{"formula": "(010)-oriented β-Ga2O3 with a hydroxylated surface (5.8 terminal and 5.8 bridging OH/nm² before exchange) on which bromine has displaced 8.7 OH/nm²", "case": "surface area of 1.37 nm² per cell", "xc": "r²SCAN+rVV10", "remark": "a rebuilt layer, which a real surface needn't reach; from a provisional projection", "Br-Ga ICOHP (avg.), added Br attached to 1 Ga [eV]": -6.63, "average Br–Ga ICOBI of added Br atoms coordinated to 1 Ga": 0.94}